Computed values

DFT (PBEsol) gives the magnesium palladium telluride MgPd5Te in P4/mmm, tetragonal a calculated band gap of 0.0 eV.
hybrid DFT (HSE06) gives VW2CN2 in C2, monoclinic (at 5 GPa) a volume of 9 Å³ per atom.
DFT (r2SCAN) gives Ga3AlPAs3 in Pmm2 (+1.5% biaxial strain in the (001) plane) a volume of 23 Å³ per atom.
PET-OMat-S+D3(BJ) (machine-learned potential) predicts that Ga8As7Sb in P-4m2 has a formation energy of -0.3 eV per atom.